{"compound": "aqueous conversion of [Ru(C3H6NO2)(H2O)4]²⁺ (octahedral, doublet, ligand bound by 1 amine N and 1 carboxyl O) to [Ru(C3H7NO2)(OH)(H2O)4]²⁺ (octahedral, doublet, ligand bound by 1 carboxyl O, protonated at amine N)", "system": "balanced by liquid water; ligand, in any protonation state: β-alaninate", "method": "ωB97M-V/SMD//B3LYP-D4 with 12 explicit outer waters and a learned potential's vibrations", "remark": "not checked against measurements; unsure by about 10 kJ/mol", "standard-state Gibbs free energy change (25 °C) [kJ mol⁻¹]": 42.0}
{"compound": "bare MgO(100)", "system": "reaction Mg(OCH3)2* + 2 H* (on O) → Mg vacancy holding 2 H + Mg(OCH3)2(g) at a top Mg atom (originally bonded to 5 O), 1.41 nm² cell", "method": "r2SCAN+rVV10", "remark": "not checked against measurements; a state may be metastable", "energy to desorb the etch product [eV]": 3.94}
{"compound": "two-dimensional SnSe monolayer with the SnS-type lattice", "system": "at -2% strain along the zigzag axis with the other axis held, in a form with no polar shift, on the polar form's lattice", "method": "r2SCAN+rVV10", "remark": "not checked against measurements", "total energy with respect to the polar structure [meV per 4-atom cell]": 72.58}
{"compound": "Ge (germanium)", "space_group": "Fd-3m, cubic", "system": "slip by 1/2[1-10] on the (111) plane, shuffle-set slip, εzz = +3% (z along the slip-plane normal), with the work term for the corresponding constant stress", "method": "r²SCAN", "remark": "not checked against measurements", "γus (normal relaxation only) [mJ/m²]": 1404, "normalized displacement at the GSFE curve maximum, with atoms relaxed only normal to the fault plane": 0.5, "ideal shear strength (atoms relaxed only normal to the slip plane) [GPa]": 11.82}
{"compound": "atomic Cl overlayer on the Al-Co co-terminated (110) face of CoAl", "system": "simulation cell of 0.91 nm² in the surface plane", "method": "RPBE//rev-vdW-DF2", "remark": "not checked against measurements; the surface itself rearranges; at best metastable in rev-vdW-DF2; lies above a mixture of thinner and denser layers in rev-vdW-DF2", "E_form per adsorbate (mean, 12.1 nm⁻², Cl2(g) reference) [eV]": -1.04}
{"compound": "gas-phase reaction Si(CH3)3(N(C(CH3)(NCH(CH3)2))(CH(CH3)2)) → Si(CH3)3(N(C(CH3)(N))(CH(CH3)2)) + CH3CHCH3", "method": "optB88-vdW//PBE0-D3(BJ)", "remark": "not checked against measurements", "ΔH_rxn at 298 K [kJ mol⁻¹]": 301.7}
{"compound": "OSG network (SiCOH) of composition Si30C10O55H30 with a third as many CH3 groups as silicon atoms", "system": "reaction Si-CH3 + HCl → Si-Cl + CH4 of one molecule with one Si-CH3 bond, for one 1.84 Å Si–C bond selected for low transition-state energy, attacked Si coordinated by 3 O and 1 C, leaving C by 3 H and 1 Si, at 111°, 111° and 111° to the breaking bond", "method": "PBE0-D3(BJ) on r2SCAN+rVV10 geometries", "remark": "the same calculation in r2SCAN+rVV10 missed its lab check on reaction energies; the glass is a bond-switching model", "reaction energy ΔE (from the isolated molecule and bare glass, byproduct released as gas, negative if favorable) [eV]": -0.96}
{"compound": "Si0.5Ge0.5(001) 2×1 surface with spectator H adatoms away from the reaction site, its in-plane lattice fixed to that of Si (−2.0% strain)", "system": "reaction SiHCl3(g) → SiHCl2* + Cl* (dissociative adsorption; SiHCl2 goes to the Ge atom and Cl to the Si atom) at the two atoms of one dimer (bare Si and bare Ge), 2.36 nm² slab cell", "method": "r2SCAN+rVV10", "remark": "this method missed its lab check on barriers; a barrierless path may exist; one random arrangement of the alloy", "energy barrier measured from the adsorbed state [eV]": 0.28, "apparent barrier referenced to separated reactants [eV]": -0.14, "reverse barrier [eV]": 2.01, "effective energy barrier (largest climb from any state to any later state on the path) [eV]": 0.28}
{"compound": "a-In2O3", "system": "O atom (neighbours In at 2.10 Å (which has 6 O), In at 2.12 Å (6 O), In at 2.17 Å (6 O), In at 2.21 Å (5 O)), defect-free, melt-quenched sample 1, broadened by 1 eV, energy scale aligned to the experimental peak of ZnO", "method": "r2SCAN with a full core hole", "remark": "such values missed their lab check; a learned potential made the glass", "oxygen K-edge photoabsorption onset (defined by σ reaching 0.25 Mb) [eV]": 531.97, "O K-edge XAS intensity-weighted average energy (IWAE, 528–548 eV) [eV]": 538.35, "E_peak (O K-edge XAS, peak 1 of 2) [eV]": 533.7, "energy position of oxygen K-edge XANES peak 2 of 2 [eV]": 539.3}
{"compound": "SiO2(0001) (α-quartz, 9.7 geminal SiOH/nm²)", "system": "ordered monolayer of the aminosilane C16H21NSi (O-H* + R-SiMe2(NMe2) → O-SiMe2R* + HNMe2, R = biphenyl-4-yl)", "method": "optB88-vdW on rev-vdW-DF2 geometries", "remark": "not checked against measurements; a small difference, which magnifies errors; at one density or more, includes a rearrangement of the surface", "grafting energy per additional molecule between grafting densities of 1.95 and 2.44 nm⁻² (negative = favourable) [eV]": -0.6, "grafting energy per additional molecule between grafting densities of 2.44 and 3.25 nm⁻² (negative = favourable) [eV]": 0.8}
{"compound": "amorphous InGaZnO4 of low density (4.75 g/cm³)", "system": "O atom (bonded to 2 Ga and 1 Zn at 1.80 to 2.06 Å), defect-free, quenched sample 3", "method": "r2SCAN with semicore states", "remark": "such values missed their lab check; a learned potential made the glass; the sign means little, as η is near 1", "¹⁷O quadrupolar coupling constant C_Q [MHz]": -4.12}
{"compound": "unsupported (100) slab of rutile TiO2 (space group P42/mnm) containing 6 cation layers", "system": "both in-plane lattice parameters strained by +2%, bare faces", "method": "r2SCAN+rVV10", "remark": "not checked against measurements", "⟨d_bond⟩ in cation layer 1 from the surface (both faces averaged) [Å]": 1.884, "⟨d_bond⟩ in cation layer 2 from the surface (both faces averaged) [Å]": 1.944, "⟨d_bond⟩ in cation layer 3 from the surface (both faces averaged) [Å]": 1.957}
{"compound": "Lu-doped wurtzite Al0.83Sc0.17N with Lu on 4.17% of cation sites", "system": "stress-free, single Al38Sc8Lu2N48 special quasirandom structure, lowest-barrier path found without constraints for polarization reversal in 48 formula units", "method": "r2SCAN+rVV10", "volume per cation at the transition state [Å3]": 22.65, "c/a ratio at the transition state": 1.565, "theoretical band-gap energy (at the transition state) [eV]": 3.6}
{"compound": "Cl + Ir system (two neutral atoms in free space)", "system": "most stable electronic state found, E = 0 for the dissociated atoms", "method": "scalar-relativistic ωB97M-V", "remark": "not checked against measurements; lacks spin-orbit coupling, which matters here", "interaction energy at a separation of 1 Å [eV]": 131.2, "interaction energy at a separation of 1.1 Å [eV]": 80.27, "interaction energy at a separation of 1.2 Å [eV]": 49.06, "interaction energy at a separation of 1.3 Å [eV]": 29.45, "interaction energy at a separation of 1.4 Å [eV]": 16.91, "interaction energy at a separation of 1.5 Å [eV]": 8.857}
{"compound": "the reaction Rh(acac)3* + H* → Rh(acac)2* + Hacac* on Rh(211)", "system": "Hacac: acetylacetone (enol), acac: acetylacetonate", "method": "r2SCAN+rVV10//rev-vdW-DF2", "remark": "this method puts whole depositions too far uphill; the slab's lower magnetic state isn't used", "ΔrE for separately adsorbed species [eV]": -2.25}
{"compound": "aqueous Ge(OH)3-OSiH3 + H2SO4 reaction (Ge–O cleavage, SiGe oxide cluster model)", "system": "3 more waters included explicitly, 1 mol dm⁻³ etchant with its components already associated, proceeds associatively", "method": "r2SCAN-D4/SMD//B3LYP-D4", "remark": "this method missed its lab check", "Gibbs free energy barrier at 25 °C (largest rise from the reactants or any preceding minimum) [kJ mol⁻¹]": 38.5, "log10 of the reaction rate per bond in 1/s from the Eyring equation at 25 °C with the preassociated etchant complex at 1 M": 6.0}
{"compound": "monoclinic hafnium(IV) oxide", "system": "complex of oxygen-site nitrogen and oxygen-site fluorine, charge 0, on the O site with 3 Hf at 2.04 to 2.14 Å and the O site with 4 Hf at 2.14 to 2.25 Å, atom: N with 4 Hf at 2.11 to 2.19 Å, 1 F at 2.54 Å and 3 O at 2.63 to 2.72 Å, part of the defect", "method": "PBEsol ΔSCF on r2SCAN geometries", "remark": "such values missed their lab check", "N 1s core-level binding energy shift relative to substitutional N on the O site in charge state -1 [eV]": 0.35}
{"compound": "Zr2Si (dizirconium silicide)", "space_group": "I4/mcm, tetragonal", "method": "TASK", "remark": "not checked against measurements", "SF, summed over both spins [Å⁻²]": 15.8, "average Fermi velocity [×10⁵ m/s]": 5.43, "g(EF), electronic density of states per atom at the Fermi level [states/(eV atom)]": 0.404}
{"compound": "scission of surface-bound CHCHCCHCHC into surface-bound CHCCHCHC and CH on Ni(111)", "method": "rev-vdW-DF2", "remark": "the barrier may be too low, as DFT didn't follow the whole path", "transition-state C–C bond length for the bond being broken [Å]": 1.98, "transition-state imaginary-mode wavenumber with immobile slab atoms, sign dropped [cm^-1]": 86, "net Bader charge of the adsorbate at the transition state [e]": -1.22, "zero-point energy correction to the forward activation energy [eV]": -0.08}
{"compound": "reaction Al(N(CH3)2)(CH3)* → Al(CH3)* + N(CH3)2* on Mo(321)", "method": "optB88-vdW//rev-vdW-DF2", "remark": "this method puts whole depositions too far uphill", "ΔrE for separately adsorbed species [eV]": -0.67}
{"compound": "amorphous InGaO_x (In/Ga = 3/1)", "system": "In atom (bonded to 5 O; to 6 O without the defect; 3.80 Å from the defect) at an O vacancy holding two H (charge +2; as one H on metal and a hydroxyl; the missing O was bonded to 1 In and 2 Ga; nearest metals In at 1.8 Å, Ga at 1.8 Å, Ga at 2.7 Å, Ga at 2.9 Å and Ga at 3.5 Å)", "method": "r²SCAN", "remark": "not checked against measurements; a learned potential made the glass; without the cell's charged background, about 0.2 eV higher per unit of positive charge; with the core hole its sign may differ", "initial-state chemical shift of the In 1s binding energy from its mean in the defect-free film [eV]": -0.35, "In 1s binding energy shift in the initial-state approximation, relative to the same atom without the defect [eV]": -0.03}
{"compound": "Ta2C (ditantalum carbide)", "space_group": "P-3m1, trigonal", "system": "silicon hopping between interstitial positions", "method": "HSE06 on r2SCAN geometries", "remark": "not checked against measurements", "upper bound on the 3D migration barrier [eV]": 3.49}
{"compound": "the gas-phase dissociation NHMe⁻ → CH2=NH + H⁻", "system": "parent molecule: methylaminyl radical", "method": "ωB97M-V//ωB97X-D3(BJ)", "remark": "not checked against measurements", "fragmentation energy at 0 K [eV]": 0.95}
{"compound": "a regular Ga-O bond near the interface of amorphous HfO2 on amorphous InGa3Zn2O8", "system": "1.6 Å into the amorphous InGa3Zn2O8 from interface 2, total charge 0, reaction: among the atoms of Ga-O + H2, a step that breaks Ga-O, In-O, In-O, Hf-O, Hf-H and H-H and forms In-H, O-Hf and O-H", "method": "RPBE", "remark": "one path at one site in one model; the reactants have a lower arrangement; the products have a lower arrangement; not checked against measurements", "ΔE_rxn [eV]": 1.18}